Calculated properties

Calculations on ordered KI₀.₇₅Cl₀.₂₅ (Pm3̄m) with PBE+D3(BJ) (remark: doubtful: the cell and its end members may not have kept one structure) yield a mixing energy relative to KI and KCl in the Fm3̄m structure of 35.28 meV atom⁻¹.